A Sc dopant on a Gd site (Sc(Gd)) in hexagonal Gd2O3 (1 out of 12) was studied in r²SCAN, where its total magnetic moment per cell equals 77 Bohr magnetons and its largest atomic spin magnetic moment equals 6.751 Bohr magnetons.

Within GGA-PBEsol, a neutral Ga vacancy defect (Vac(Ga)) (site 4 of 4) in Ga2AlP3 (Cm, no. 8) (supercell size: 36 atoms) (remark: doubtful: the moment doesn't fit the electron count, so bands are partly filled on this k-mesh) is found to have a total magnetic moment per cell of 1.307 Bohr magnetons and a largest atomic spin magnetic moment of 0.198 Bohr magnetons.

Within GGA-PBEsol, a N dopant on an O site (N(O)) (site 1 of 2) in Li2H4O2BrI (Pmm2, no. 25) (1 out of 8) is found to have a total magnetic moment per cell of 1 Bohr magnetons.

Within rev-vdW-DF2, a Pb dopant on a Ga site (Pb(Ga)) (site 4 of 4) in Ga4BNP4 (R3m, no. 160) (1 out of 12) (remark: doubtful: the moment doesn't fit the electron count, so bands are partly filled on this k-mesh) is found to have a total magnetic moment per cell of 0.755 Bohr magnetons and a largest atomic spin magnetic moment of 0.115 Bohr magnetons.

A Nb dopant on a Cu site (Nb(Cu)) in chalcopyrite CuAlTe2 (1 out of 8) was studied in PBEsol+SOC, where its total magnetic moment per cell equals 3.978 Bohr magnetons, its largest atomic spin magnetic moment equals 1.958 Bohr magnetons and its magnitude of the largest atomic orbital magnetic moment equals 0.039 Bohr magnetons.

A Nb dopant on a Sn site (Nb(Sn)) in BeSnPAs (I212121, no. 24) (1 out of 8) was studied in r²SCAN, where its total magnetic moment per cell equals 1 Bohr magnetons and its largest atomic spin magnetic moment equals 0.613 Bohr magnetons.

Ir substituting for Ta in wolframite InTaO4 (P2/c) (1 in 4) was studied in MS-B86bl, where its total magnetic moment per cell equals 2 Bohr magnetons and its largest atomic spin magnetic moment equals 1.079 Bohr magnetons.

Within GGA-PBEsol, a neutral Sn vacancy defect (Vac(Sn)) (next to 6 Ca and 3 Sr) in SrCaSn (P31m, no. 157) (supercell size: 27 atoms) (remark: doubtful) is found to have a total magnetic moment per cell of 0.489 Bohr magnetons and a largest atomic spin magnetic moment of 0.008 Bohr magnetons.

Within revTPSS, an Au dopant on a Pt site (Au(Pt)) in Rb3PtH5 (P4/mbm, no. 127) (1 out of 4) is found to have a total magnetic moment per cell of 1 Bohr magnetons and a largest atomic spin magnetic moment of 0.083 Bohr magnetons.

A Ba dopant on a Cs site (Ba(Cs)) in Cs2Sb2Al2O7 (P-3m1, no. 164) (1 out of 6) was studied in r²SCAN+rVV10 (remark: doubtful: the moment doesn't fit the electron count, so bands are partly filled on this k-mesh), where its total magnetic moment per cell equals 0.565 Bohr magnetons and its largest atomic spin magnetic moment equals 0.010 Bohr magnetons.

Within r²SCAN, V4O9Br (P1, no. 1) (well-separated dopants) is found to have a total magnetic moment per cell of 2 Bohr magnetons and a largest atomic spin magnetic moment of 0.429 Bohr magnetons.

Within GGA-PBEsol, Na substituting for Ca (site 3 of 3) in CaGeO3 wollastonite (P-1) (1 in 6) is found to have a total magnetic moment per cell of 1 Bohr magnetons and a largest atomic spin magnetic moment of 0.255 Bohr magnetons.

Within HLE17, a neutral Sc vacancy defect (Vac(Sc)) (site 2 of 2) in Sc3GaAl2N6 (P-3m1, no. 164) (supercell size: 48 atoms) (remark: doubtful: the moment doesn't fit the electron count, so bands are partly filled on this k-mesh) is found to have a total magnetic moment per cell of 2.845 Bohr magnetons and a largest atomic spin magnetic moment of 0.287 Bohr magnetons.

Within DFT-LDA, a C dopant on a N site (C(N)) in H4MnAs3NS6 (R3, no. 146) (1 out of 4) is found to have a total magnetic moment per cell of 19 Bohr magnetons and a largest atomic spin magnetic moment of 4.602 Bohr magnetons.

A neutral Cl vacancy defect (Vac(Cl)) (site 1 of 2) in Cs4Cl3Br (I4/mmm, no. 139) (supercell size: 32 atoms) was studied in r²SCAN, where its total magnetic moment per cell equals 1 Bohr magnetons and its largest atomic spin magnetic moment equals 0.015 Bohr magnetons.

A Mn dopant on a Ni site (Mn(Ni)) (site 1 of 2) in BaNi4O8 (R-3m, no. 166) (1 out of 8) was studied in r²SCAN, where its total magnetic moment per cell equals 6.836 Bohr magnetons and its largest atomic spin magnetic moment equals 2.786 Bohr magnetons.